Crystal; Functional; Remark; Result
Fd-3m YPt2(110) on P-43m Cu3NbS4(110); r2SCAN+rVV10; this method failed a lab check: work of separation; work of separation 1.52 J/m²
Cmcm VB(010) on Im-3m Cr(100); r2SCAN+rVV10; -; "work of separation 6.20 J/m²; contact potential -0.11 eV"
film of CoGe2(201) (Cmce) on Cu3NbS4(110) (P-43m); r2SCAN+rVV10; this method failed a lab check: work of separation; work of separation 0.82 J/m²
film of PbZrO3(011) (Pbam) on GeO2(10-10) (P3121); r2SCAN+rVV10; -; "work of separation 1.43 J/m²; shortest distance across 1.73 Å; interface dipole -1.22 eV"
film of GeS(100) (Pnma) on Mg3BN3(10-12) (P63/mmc); r2SCAN+rVV10; -; work of separation 1.14 J/m²
film of Bi2SiO5(100) (Cmc21) on GdTaO4(001) (P2/c); r2SCAN+rVV10; -; work of separation 1.85 J/m²
film of CuAl(11-2) (C2/m) on SiO2(100) (I-42d); r2SCAN+rVV10; this method failed a lab check: work of separation; work of separation 1.04 J/m²
film of Bi4Ge3O12(100) (I-43d) on Zr3GeO8(001) (I-42m); r2SCAN+rVV10; -; "work of separation 1.12 J/m²; interface dipole -1.08 eV"